compound & symmetry & system & method & remark & result \\
\hline
Ga2AlIn3Se6 & Cm & - & LDA & - & reciprocal of the direction-averaged inverse hole effective mass 0.279 m₀ \\
WMoSe4 & P-6m2 & neutral W vacancy, 24-atom cell & rev-vdW-DF2 & doubtful: the moment doesn't fit the electron count, so bands are partly filled on this k-mesh & total magnetization of the cell 0.748 μ_B; largest on-site spin moment 0.102 μ_B \\
Sn2Ge3Si3 & P1 & neutral Si vacancy (site 1 of 3), 32-atom cell, from the pure elements & PET-OMat-S (machine-learned potential) & - & formation enthalpy 1.45 eV \\
ordered Al0.75In0.25N & Pm-3m & neutral Al_In center, 32-atom supercell & HSE06 & - & calculated maximum bandgap in the neighbourhood of the Fermi energy 3.366 eV; calculated HOMO-LUMO gap 3.366 eV \\
TaSe2 & - & Y_Ta center in a sheet, 14.3% Y-doped & GGA-PBE & - & work function φ 5.53 eV \\
MoW2O9 & P-3m1 & - & GGA-PBEsol & - & formation energy from the elements -2.11 eV/atom \\
Sc4O3Se3 & R32 & - & LDA & doubtful: it includes the strain energy of another functional's geometry & formation energy from the elements -2.52 eV/atom \\
ordered InSe0.5S0.5 & Pmn2_1 & (1 0 0) face, 8.1 Å thick film & GGA-PBEsol & - & ionization potential 5.44 eV \\